Calculated properties

hexagonal ZrNi2Sn (P6_3/mmc), (10-10) surface, 7.3 Å film by DFT-PBEsol → workfunction 4.0 eV
Cs2RuF2I3Br (Fmm2) by DFT-PBEsol → E_form -1.4 eV/atom
tetragonal La2Ag3CuAl4 (P-4m2) by MVS → DOS within ~0.4 eV of E_F 0.559 states/eV per atom
TaNb2C2 (R-3m), Mo substituting for Nb, 1 in 14 by HISS → DOS within ~0.4 eV of E_F 0.309 states/eV per atom
B2 HfRu (Pm-3m), (110) surface, 13.6 Å film by DFT-r2SCAN → DOS within ~0.2 eV of E_F 0.496 states/eV per atom
cubic V2MoMn (Fm-3m) by DFT-PBEsol → DOS within ~0.4 eV of E_F 0.634 states/eV per atom
orthorhombic IrGaGe2 (Cmcm) by vdW-DF3-opt2 → DOS within ~0.2 eV of E_F 0.218 states/eV per atom
Zr2Sn3S3Se7 (P1), neutral Sn vacancy (site 1 of 3), 30-atom cell, from the pure elements by r2SCAN+D3(BJ) → energy of formation 4.6 eV
monoclinic In3P2As (C2), (100) surface, 18.9 Å film by DFT-PBEsol → surface energy per unit area 0.7 J/m2
HfTiPdCu (P4mm) by PET-OMat-S (machine-learned potential) → bulk modulus 133 GPa
Rh2Pt (Pnma), (100) surface, 8.1 Å film by DFT-r2SCAN → workfunction 4.7 eV
LaO (I-43m), (001) surface, 11.1 Å film by r2SCAN+D3(BJ)-ATM → DOS within ~0.2 eV of E_F 0.491 states/eV per atom
orthorhombic Ca4Cu3AgCo2O4S4 (C222) by DFT-PBEsol → DOS within ~0.4 eV of E_F 0.404 states/eV per atom, spin polarisation near the Fermi level -74.18 %, E_mix (ref. Ca2Cu2CoO2S2 and Ca2Ag2CoO2S2, both I4/mmm) 15.59 meV per atom
tetragonal NbPt3 (I4/mmm), neutral interstitial boron atom (B_i), 36-atom cell, Pt-rich by DFT-r2SCAN → energy of formation 1.2 eV
monoclinic SrAsH (P2_1/m), (110) surface, 9.5 Å film by DFT-PBEsol → electron affinity χ 2.9 eV
tetragonal Cs2MgCl4 (I4/mmm), (001) surface, 8.4 Å film by TPSS (remark: doubtful: it includes the strain energy of another functional's geometry) → surface energy per unit area 0.0 J/m2
orthorhombic Zn2AlNO2 (Cmc2_1), substitutional copper on the zinc site (CuZn), 1 in 12 by DFT-HSE06 (remark: doubtful) → calculated largest energy gap near the Fermi level 2.589 eV
orthorhombic NiAl3 (Pnma), substitutional mercury on the aluminum site (HgAl) (3-fold site), 1 in 24 by DFT (LDA) → DOS within ~0.4 eV of E_F 0.303 states/eV per atom
orthorhombic Na2PtS2 (Immm) by DFT-HSE06 → calculated VBM–CBM gap 1.8 eV
orthorhombic ScTaO4 (Cmmm) by B3LYP → calculated VBM–CBM gap 4.5 eV
monoclinic MnTe2S6 (C2/m), neutral tellurium interstitial (Te_i), 27-atom cell by B3LYP (remark: doubtful: the moment doesn't fit the electron count, so bands are partly filled on this k-mesh) → calculated energy gap between occupied and unoccupied states 0.000 eV, total magnetic moment per cell 10 μB, maximum site-projected spin moment 3.880 μB
HfTi2Al4 (I4/mmm), (101) surface, 8.3 Å film by HISS (remark: doubtful: it includes the strain energy of another functional's geometry) → surface energy per unit area 2.0 J/m2
Pt3Ag (I4/mmm), Mg substituting for Ag, 1 in 8 by DFT-PBEsol → energy of substitution -2.3 eV
trigonal CoNi4Cu3 (P3m1) by EAM (force field) → arithmetic mean of the Voigt and Reuss shear moduli 65.60 GPa, Young's modulus (Voigt–Reuss–Hill average) 170.4 GPa, elastic stiffness constant C11 261.1 GPa, elastic stiffness constant C12 119.5 GPa, elastic stiffness constant C13 66.32 GPa, elastic stiffness constant C33 250.1 GPa